When monoclinic K₃NaTl₂Cl₆ [C2/m, monoclinic] is calculated with r2SCAN+rVV10 shifted to the HSE06 gap, the refractive index at 589 nm (nearly perpendicular to the ab plane) is 1.78, the refractive index at 589 nm (along b) is 1.79 and the refractive index at 589 nm (at 7° from a) is 1.79.